{"formula": "Hf3CN2", "sg": "P-3m1", "case": "(10-10) surface, 11.2 Å film", "xc": "PBEsol", "density of states within about 0.2 eV of the Fermi energy [states/eV per atom]": 0.235}
{"formula": "Cr2GeSnTe6", "case": "isolated sheet", "xc": "PBE", "remark": "doubtful: it includes the strain energy of another functional's geometry", "ΔH_f [eV atom⁻¹]": -0.13}
{"formula": "In6S5Te", "case": "isolated sheet", "xc": "PBEsol", "remark": "doubtful", "E_vac − E_CBM [eV]": 4.45}
{"formula": "BrClCsTl", "sg": "P4mm", "case": "Cd replacing Tl (Cd(Tl)), 1 out of 8", "xc": "PBE", "calculated largest spacing between adjacent energy levels near the Fermi level [eV]": 1.163, "calculated ε(lowest unoccupied) − ε(highest occupied) [eV]": 0.157}
{"formula": "F8FeMg3", "sg": "Cmmm", "case": "neutral vacancy on the F sublattice (V(F)) (site 3 of 3), periodic cell with 24 atoms", "xc": "PW91", "total magnetization of the cell [μB]": 7, "largest on-site spin moment [μB]": 3.488}
{"formula": "AlB2InSb4", "sg": "Cm", "case": "(010) face, 10.1 Å thick", "xc": "PBEsol", "ionisation energy [eV]": 4.54}
{"formula": "Al3As3Ga2InP3", "sg": "Cm", "case": "Si replacing P (Si(P)) (site 1 of 2), 1 out of 9", "xc": "PBEsol", "energy of substitution [eV]": 1.92}
{"formula": "rock-salt CZr", "case": "(001) face, 11.7 Å thick", "lab value": "CZr (Fm-3m): work function = 3.8 eV", "xc": "r²SCAN", "work function φ [eV]": 4.07}